DFT results

| crystal | symmetry | system | theory | remark | result |
|---|---|---|---|---|---|
| Sn2SO3 | R-3m | - | mTASK | - | hole conductivity effective mass (directional harmonic mean) 2.720 m_e |
| Ta2NbVN4 | P-6m2 | Mn substituting for V, 1 in 4 | DFT-r2SCAN | doubtful: the moment doesn't fit the electron count, so bands are partly filled on this k-mesh | cell spin magnetic moment 1.265 μ_B; largest local spin magnetic moment μ_spin 3.603 μ_B |
| PdPt4Fe | P4/mmm | - | DFT (LDA) | doubtful: it includes the strain energy of another functional's geometry | formation energy per atom -0.1 eV/atom |
| Hf2S (dihafnium sulfide) | P6_3/mmc | Co-for-Hf substitution, 1 in every 16 substituted | r2SCAN+rVV10 | doubtful: it includes the strain energy of another functional's geometry | energy of substitution 1.8 eV |
| Sn2O3 (tin sesquioxide) | C2/m | two-dimensional (2D) nanosheet, thickness 1 layer | HISS | - | calculated electronic band gap 3.2 eV |
| PtNiSb4 | P2/m | (110) surface, 9.5 Å film | DFT-r2SCAN | - | average distance from each atom to its closest neighbor 2.510 Å; vertical distance between the film's topmost and bottommost nuclei 7.538 Å; separation of the closest pair of atoms 2.441 Å |
| Ga2In3As5(100) | C2 | 18.7 Å thick film | r2SCAN+D3(BJ) | - | electron affinity χ 3.6 eV |
| CaV2O6 (calcium metavanadate) | C2/c | Sn-for-vanadium substitution, 1 in every 8 substituted | DFT-PBEsol | - | cell spin magnetic moment 1 μ_B; largest local spin magnetic moment μ_spin 0.597 μ_B |
| RhCaN | P4/mmm | - | PET-MAD-S 1.6 (machine-learned potential) | - | bulk modulus B_0 106 GPa |
| Sc3RhNi2Ge3 | Amm2 | - | DFT-PBEsol | - | formation energy per atom -0.9 eV/atom |
| ZrSr5BaO8 | Immm | - | SevenNet-l3i5 (machine-learned potential) | - | S-wave velocity of the polycrystalline material 3.225 km s⁻¹; elastic Debye temperature θ_D 403.4 K |
| SnTi2Hf2S10 | - | Cl-for-S substitution (next to 1 Sn and 2 Ti) in a sheet, 1 in every 30 substituted | DFT-r2SCAN | - | unit-cell edge length a 3.577 Å; unit-cell parameter b 31.14 Å; thickness between the outermost atoms 3.019 Å; ⟨d⟩ from the doped site to its 3 NNs 2.693 Å; relative variation of the area per atom 0.295 % |
| IrBa6O2 | C2/m | Ca-for-Ba substitution (next to 3 O), 1 in every 18 substituted | DFT-r2SCAN | - | energy of substitution 0.0 eV |
| zincite (zinc(II) oxide) | - | Co-for-Zn substitution, 1 in every 24 substituted | r2SCAN+rVV10 | - | cell spin magnetic moment 3.009 μ_B; largest local spin magnetic moment μ_spin 2.506 μ_B |
| A15 InNb3 | - | - | r2SCAN+rVV10 | - | electronic DOS in a window of about ±0.4 eV centered on the Fermi energy 1.241 states/eV per atom |
| VWSn | I4/mmm | - | optB88-vdW | - | electronic DOS in a window of about ±0.4 eV centered on the Fermi energy 0.829 states/eV per atom |
| IrCoTi | Imma | - | DFT-PBEsol | - | electronic DOS in a window of about ±0.4 eV centered on the Fermi energy 1.359 states/eV per atom |
| RhSn2 | I4/mcm | (101) surface, 6.4 Å film | BEEF-vdW | doubtful: it includes the strain energy of another functional's geometry | surface energy 0.8 J m-2 |
| BiAgBaS3 | P2_1/m | neutral Ag vacancy, 24-atom simulation cell, with respect to the elemental phases | MS-B86bl | doubtful: it includes the strain energy of another functional's geometry | E_form 0.6 eV |
| MoWGe4(110) | P4/mmm | 11.7 Å thick film | DFT-r2SCAN | - | WF 4.3 eV |
| PbTe2(001) | Pnnm | 11.8 Å thick film | DFT-PBEsol | - | surface energy 0.3 J m-2 |
| ZrSc3O | Cm | neutral Zr vacancy (13-fold site), 30 atoms/cell | DFT-r2SCAN | - | mean radial shift ⟨Δr⟩ of the defect's first neighbours (negative if inward) 0.100 Å; largest displacement of a host atom 0.161 Å |
| Ca2GaAl2 | C2/m | (010) surface, 8.9 Å film | BEEF-vdW | doubtful: it includes the strain energy of another functional's geometry | surface energy 0.9 J m-2 |
| Sn6Ru4Gd(100) | I-42m | 10.2 Å thick film | DFT-PBEsol | - | surface energy 1.8 J m-2 |
| Ag5Se | P-62m | (10-10) surface, 17.5 Å film | PET-OMat-S (machine-learned potential) | - | surface energy 0.5 J m-2 |
| ikunolite (Bi4S3) | - | Se-for-S substitution (6-fold site), 1 in every 12 substituted | DFT-r2SCAN | doubtful: it includes the strain energy of another functional's geometry | energy of substitution 0.1 eV |
| Zr3Hf2C2N3 | I4/mmm | - | HSE12s | - | calculated electronic band gap 0.0 eV |
| Zn2CaRb2S4 | C2/m | - | mBEEF | doubtful: it includes the strain energy of another functional's geometry | formation energy per atom -1.4 eV/atom |
| MnN (manganese mononitride) | I4/mmm | S-for-N substitution, 1 in every 16 substituted | SevenNet-0 (machine-learned potential) | doubtful | energy of substitution 1.7 eV |
| Pt4V(110) | I4/m | 4.3 Å thick film | rMS-RPBEl | - | electronic DOS in a window of about ±0.2 eV centered on the Fermi energy 1.514 states/eV per atom |
| GaY3Se4S2 | P1 | - | DFT-r2SCAN | - | calculated electronic band gap 2.0 eV |
| In2PSb | P3m1 | S substituting for P, 1 in 9 | DFT-r2SCAN | - | energy of substitution -0.2 eV |